crystal; space group; case; method; remark; result
Si(100)-(2×1), with one F on each dimer atom; -; "O atom (in O2Ru; bonded to Ru) of reacted RuO4 (split into O2Ru (on Si) and 2 × O (on Si)), coverage 0.85 per nm²"; PBEsol ΔSCF on r²SCAN+rVV10 geometries; "not checked against measurements; other products may be lower; less sure, as electrons probably drifted into a level that the hole pulls down"; O 1s BE shift (reference: O attached to Ru in RuO4 vapor) -2.89 eV
antiferrodistortive STO; -; Ag_Ti center, charge -1, spin 1, about C1 symmetry, nucleus: Ti with 6 O at 1.84 to 2.06 Å, 3.9 Å from the atom with the most spin, mean of 3 alike; HSE06; "hardly checked against measurements for such a metal; some of the distortion may be the host's own"; "principal value of A(⁴⁷Ti) with the smallest magnitude -4.62 MHz; principal titanium-47 hyperfine parameter of intermediate magnitude -4.71 MHz; ⁴⁷Ti principal hyperfine coupling constant (largest in magnitude) -7.53 MHz; core spin-polarisation contribution to the ⁴⁷Ti Fermi contact term 0.52 MHz"
ferroelectric Pca2_1 Hf0.5Zr0.5O2(001) film sandwiched between Mo(110) electrodes under short-circuit conditions; -; 8 cation planes thick, ordered alloy, bcc Mo strained to fit the film, abrupt single-domain model, polarization counted from cubic fluorite, with W in place of all the outermost cations and 1 O added for each outermost cation at its top interface, polarized toward the top interface; spin-polarized r²SCAN+rVV10 on geometries relaxed without spin; the same calculation in HSE06 missed its lab check; electron barrier height for polarization directed toward the interface 1.57 eV
cubic indium(III) phosphide; No. 216; Cr_In center, M_tot = 2 μ_B at q = +1, M_tot = 3 μ_B at q = 0; r2SCAN; may be a broken-symmetry spin state; "mass-weighted displacement ΔQ between charge states +1 and 0 2.35 amu^½ Å; maximum atomic displacement between charge states +1 and 0 0.15 Å"
regular Al-O bond near the interface of Al2O3 on As-terminated GaAs(001); -; 2.7 Å into the amorphous Al2O3 from interface 1, the upper As-terminated (001) face of GaAs against Al2O3, total charge 0, reaction: Al-O + H2 → Al-H + H-O; RPBE; "one path at one site in one model; the bonds that change differ from those named; not checked against measurements"; "barrier for the forward reaction 1.16 eV; reverse reaction barrier 0.64 eV; E_FS − E_IS 0.52 eV"
Al(CH3CH(CH2)CH3)3F* + RuF4* → Al(CH3CH(CH2)CH3)2F* + Ru(CH3CH(CH2)CH3)F4* on the Al/Ru-terminated RuAl(110) surface; -; -; rev-vdW-DF2; this method puts whole depositions too far uphill; ΔE_rxn (species adsorbed separately) -0.62 eV
alpha-cristobalite SiO2 (101) surface carrying 4.9 × 10¹⁴ single silanols/cm²; -; band of the O-H stretch of OH bonded to Ir and Si (one mode per cell) at the reacting site after the step O-H* + Ir(EtCp)(cod) → O-Ir(cod)* + EtCpH (cod = 1,5-cyclooctadiene), computational cell 1.6 nm² in area; PBEsol; "not checked against measurements; another conformer than in r2SCAN+rVV10; the product may have lower forms; rough, from few k-points"; IR intensity per cell summed over both in-plane directions 660 km/mol
bare hexagonal La2O3(0001); -; "F atom (bonded to Mo, and to 2 La of the surface; one of 2 alike) of intact adsorbed MoF6, coverage 0.83 per nm²"; r²SCAN on r²SCAN+rVV10 geometries; "partly dissociated, with a bond stretched by over 18%; at best metastable, as a reacted form is lower; a bond of the surface opens"; "net Bader charge of the fluorine atom in the ground state -0.75 e; spread of initial-state F 1s binding-energy shifts over like sites (maximum minus minimum) 0.23 eV"
single N atom inserted into amorphous Ti35Al15N50; -; in one cell, at the highest saddle of the easiest endless path, with nearby atoms Al 1.87, Ti 1.91, Ti 1.91, Ti 2.19 Å away; r2SCAN; a learned potential made the glass; "partial charge on nitrogen from Bader analysis -1.67 e; approximate partial atomic volume of nitrogen 9.3 Å^3; ΔM_cell on adding N -1.63 μB; Δr_max over all host atoms (found for N) 0.96 Å"
surface reaction SiHCl3* → SiCl3* + H* over NiSi(111) (Ni/Si termination) at a Me-amd coverage of 1.9 per nm²; -; 1.54 nm² cell, Me-amd: N,N'-dimethylacetamidinate; harmonic transition-state theory on r²SCAN+rVV10//rev-vdW-DF2; "the same calculation in rev-vdW-DF2 missed its lab check on clean surfaces' barriers; the layer rearranges into a higher form than its reference, and a lower one may exist; the search may have missed a lower arrangement of the layer; any barrier to entering the layer is left out; may be too fast, as any rise to the separated fragments isn't counted"; log10 of the unblocked reaction probability per gas-surface encounter at 300 °C (no blocking by the layer) -4.0
In-Ga-Zn oxide (amorphous, 3:1:1 metal atomic ratio); -; "O atom (bonded to 3 In and 1 Ga; to 2 In and 1 Ga without the defect; 3.15 Å from the defect) at interstitial H (charge -1; as a hydroxyl; nearest metals Zn at 2.3 Å, In at 2.4 Å, In at 2.5 Å, In at 3.0 Å and In at 3.2 Å)"; r2SCAN; "such values missed their lab check; a learned potential made the glass; it may ionize in a larger cell; metals trap two of the electrons, and in HSE06 such forms are almost never as stable as charge +1"; "C_Q (e²qQ/h) of ¹⁷O 2.76 MHz; EFG tensor asymmetry 0.05"
luzonite Ga3AlAs4; P-43m; Cd on Al's site, an ordered alloy; r2SCAN; -; "QTAIM charge of the Cd atom with the defect in the 0 charge state 0.52 e; QTAIM charge of the Cd atom with the defect in the -1 charge state 0.51 e"
aluminum nitride (AlN); No. 186; Li interstitial at the a+c mixed threading dislocation core, Burgers vector b = 1/3⟨11-23⟩, ξ ∥ [0001], glide plane (1-100), most stable core structure found, defect spacing of 10.0 Å along the dislocation line; r2SCAN; "this method missed its lab check in Si; the core shifts or is rebuilt, so it depends on the defects' spacing; may not be converged with the cell's size"; "defect–dislocation interaction energy at E_F = E_g/2 above the VBM, attraction counted as positive, charge 0 at the core and +1 in bulk 1.85 eV; E_b to the dislocation (q = +1, E_b > 0 attractive) 1.29 eV"
polar orthorhombic hafnia; No. 29; Sr_Hf-Y_Hf, most stable geometry for each charge state; r2SCAN; "the pair may not be bound; its two charges lie on unlike sites or axes; not checked against measurements"; "(-1/-3) charge transition level above the VBM 0.60 eV; pressure coefficient of ε(-1/-3) − E_V 10 meV/GPa; pressure coefficient of the (-1/-3) transition level relative to the conduction band, as depth below the CBM 1 meV/GPa"
F interstitial in an amorphous In-Ga mixed oxide (In:Ga = 1:1 by moles of metal); -; mean over 3 sites with 1 In + 1 Ga around the defect's anion; HSE06; "a learned potential made the glass; not checked against measurements; a lower hop is often missed; one hop doesn't show how mobile it is"; minimum hopping barrier E_b of F in charge state -1 1.15 eV
Al substituting for Ti at the Σ5 (310)[001] symmetric tilt boundary in rocksalt TiN; -; one solute per 0.57 nm² of boundary area; PBEsol; not checked against measurements; minimum segregation energy over all sites, relative to a substitutional site in bulk TiN (negative if bound) -0.06 eV
alpha-gallium(III) nitride; -; Fe_Ga-Ge_Ga, M_tot = 5 μ_B at q = +1, M_tot = 4 μ_B at q = 0; HSE06 + one-dimensional multiphonon theory; "other routes probably dominate; such values missed their lab check badly, and real capture can be far faster"; "electron trapping cross-section at 300 K, direct multiphonon mechanism, trap charge +1 before capture 1.3e-16 cm²; electron trapping cross-section at 150 K, direct multiphonon mechanism, trap charge +1 before capture 2.2e-16 cm²; electron trapping cross-section at 450 K, direct multiphonon mechanism, trap charge +1 before capture 1.1e-16 cm²; electron trapping coefficient at 300 K via direct multiphonon emission, trap charge state +1 prior to capture 3.4e-09 cm³/s; local Arrhenius activation energy of the electron-capture cross-section σ_n at about 300 K, trap charge +1 before capture -0.01 eV; hole-capture cross section of the 0 charge state at 300 K, direct multiphonon process 1.3e-24 cm²"
In-Ga-Zn oxide (amorphous, 1:4:1 metal atomic ratio); -; "O atom (bonded to 1 In and 2 Ga; 3.03 Å from the defect) at an O vacancy (charge +2; the missing O was bonded to 3 Ga; nearest metals Ga at 1.6 Å, Ga at 2.3 Å, Ga at 3.0 Å, Ga at 3.2 Å and Ga at 3.3 Å)"; r2SCAN; "such values missed their lab check; a learned potential made the glass; includes a lasting rearrangement of the glass"; "C_Q (e²qQ/h) of ¹⁷O 4.56 MHz; EFG tensor asymmetry 0.82"
ordered GeSe0.25S0.75; No. 2; Hf_Ge center, ordered alloy, Wyckoff position 2i, coordinated by 3 S at an average distance of 2.44 Å; HSE06; "spin-orbit coupling matters here, and is left out; a less sure level; less sure for a partly filled d or f shell"; "(+2/+1) charge transition level above the VBM 0.88 eV; (+2/+1) charge transition level below the CBM 0.76 eV; (+1/0) charge transition level above the VBM 1.22 eV; (+1/0) charge transition level below the CBM 0.42 eV"
HfSiO4; I41/amd; Co on Hf's site, charge -1, spin 2, about C2v symmetry, nucleus: O with 1 Si at 1.63 Å, 1 Co at 2.07 Å and 1 Hf at 2.23 Å, 2.07 Å from the atom with the most spin, mean of 2 alike; HSE06; -; "¹⁷O HFC principal value A_ii (lowest in magnitude) -16.9 MHz; principal component of A(¹⁷O) with the second-largest magnitude -18.8 MHz; largest-magnitude principal value of the ¹⁷O hyperfine tensor -27.8 MHz; A_iso^core(¹⁷O) 3.04 MHz"
amorphous InZnO_x (In/Zn = 1/5); -; "Zn atom (bonded to 4 O; 3.38 Å from the defect) at an O vacancy (charge 0; the missing O was bonded to 1 In and 3 Zn; nearest metals Zn at 1.3 Å, Zn at 1.5 Å, Zn at 2.1 Å, In at 2.6 Å and In at 3.4 Å)"; r2SCAN; "such values missed their lab check; a learned potential made the glass; includes a lasting rearrangement of the glass"; "⁶⁷Zn quadrupole coupling constant (C_Q) 13.6 MHz; EFG tensor asymmetry 0.14"
elementary step Si3H8* → SiH3SiHSiH3* + H* on the F-precovered (5.1 per nm²) Si-terminated IrSi(011) surface, axes b < a < c; -; slab area 1.57 × 10⁻¹⁴ cm² per cell; optB88-vdW//rev-vdW-DF2; "not checked against measurements; an adsorbed state may be short-lived; it may split as it lands; a bond is so stretched that an adsorbate may be little more than its pieces"; ΔE_rxn (species adsorbed separately) -1.43 eV
ionization of [MoOF(OH)2(H2O)2] in water to its conjugate base [MoOF(OH)3(H2O)]⁻ and H⁺; -; -; r²SCAN-D4/SMD//B3LYP-D4 with no outer waters and a literature proton hydration energy; "the same calculation in ωB97M-V/SMD missed its lab check; the method's mean absolute error on like measurements is 4.0 log units"; acidity constant pK_a at 25 °C 3.4
antiparallel bilayer of H-WTe2 on PtS2 in AbC AcA stacking; -; stacking listed bottom to top, anions in uppercase, layers strained to a common in-plane lattice constant; r²SCAN+rVV10; not checked against measurements; "valence band edge E_v(K) relative to the vacuum above the top surface -4.875 eV; contribution of layer 1 from the bottom to the valence band maximum 0.00 %; contribution of layer 2 from the bottom to the valence band maximum 100 %; conduction band edge position E_c relative to the upper vacuum level, at 0.50 of the way from the zone center to M -4.199 eV; contribution of layer 1 from the bottom to the conduction band minimum 91 %; contribution of layer 2 from the bottom to the conduction band minimum 9 %"
vacuum-separated ZrO2 (100) slab containing 6 cation planes and constructed from the non-centrosymmetric orthorhombic structure (space group Pca2_1); -; 1 Ca_Zr (2nd cation layer) + 1 V_O per 1×2 cell, cell area 51 Å², clean slab, polar axis ∥ [001]; r²SCAN on r²SCAN+rVV10 geometries; "the same calculation in r2SCAN+rVV10 missed its lab check; the doped film is only metastable with the dopants in the middle; includes a rearrangement of a face with the dopants in the middle"; E_seg of Ca from mid-film, negative = favorable -0.340 eV per Ca
O vacancy near the interface of HfO2/SiO2 on Si(001) (model 2); -; interface 1 (upper Si(001) against SiO2) + 2.6 Å into a-SiO2; HSE06; "one site in one model; one charge is only metastable; this method missed its lab check"; "E(+2/+1) − E_V, with E_V of Si -0.60 eV; E(+2/0) − E_V, with E_V of Si -0.93 eV; E(+1/0) − E_V, with E_V of Si -1.26 eV"
fluorinated (-111) facet of m-HfO2 carrying 18.3 F per square nanometre; -; "reaction Hf(py)* + pyridine(g) → Hf(py)2* (py = pyridine) at a top Hf atom (originally bonded to 6 F; already out on the surface, 6.3 Å from its lattice site), with surface reconstruction, 1.31 nm² surface cell"; HSE06-D3(BJ)//r²SCAN+rVV10; "not checked against measurements; crowded by its periodic images; the surface has many rebuilt forms, and lower ones may exist; the surface is metastable, as it has a lower form"; reaction energy of the ligand's uptake -1.85 eV
clean diamond(100) in the symmetric-dimer (2×1) structure; -; "surface C atom (bonded to 3 C, and to O of the adsorbate; 0.1 Å above the adsorbate-free surface's top heavy atom) beside reacted acetylacetone (enol) (split into C5H7O2 (on C) and H (on C)), areal coverage of 0.99 per square nanometer"; HSE06 ΔSCF on r²SCAN+rVV10 geometries; other products may be lower; "E_B(C 1s) (adsorbate-free surface E_vac = 0, calibrated to one experimental line) 291.92 eV; E_B(C 1s) − E_B(substrate C 1s) 0.92 eV"
amorphous InZnO_x (In/Zn = 2/1); -; "In atom (bonded to 5 O; 2.66 Å from the defect) at an O vacancy (charge +2; the missing O was bonded to 1 In and 3 Zn; nearest metals Zn at 1.8 Å, Zn at 2.0 Å, In at 2.7 Å, Zn at 2.7 Å and In at 3.3 Å)"; LAK on r²SCAN geometries; "such values missed their lab check, which had only other elements; a learned potential made the glass"; nuclear quadrupole interaction constant C_Q(¹¹⁵In) -315 MHz
reaction Cu(Me-amd)* → Cu* + Me-amd* on Al-terminated θ-CuAl2(001) precovered with 15.7 Al per nm²; -; 1.46 nm² cell, Me-amd: N,N'-dimethylacetamidinate; harmonic transition-state theory on rev-vdW-DF2; "this method missed its lab check on clean surfaces' barriers; the surface itself rearranges; an adsorbed state may be short-lived; may be too fast, as any rise to the separated fragments isn't counted"; "base-10 logarithm of the forward reaction rate constant in s⁻¹ at 200 °C 8.1; base-10 logarithm of the forward reaction rate constant in s⁻¹ at 300 °C 8.9; base-10 logarithm of the forward reaction rate constant in s⁻¹ at 400 °C 9.4"
monoclinic arsenic selenide; -; Co_i center; HSE06; "a lower state may be missing; a charge may not be stable; a further charge may be stable; this method missed its lab check"; lowest value of q among the stable charge states -2 e
bare (110)-oriented Mo; -; "band of the rock of NH2 bonded to Mo and N (mixed with the twist of NH2 bonded to Mo and N; bend of NH bonded to two Mo and N; one mode per cell) at the reacting site after the step N2H4 → NHNH2* + H* (N2H4 dissociates at a bond to H), computational cell 1.1 nm² in area"; r²SCAN+rVV10; "not checked against measurements; the product may have lower forms"; per-cell infrared absorption intensity for light polarized normal to the surface 0.1 km/mol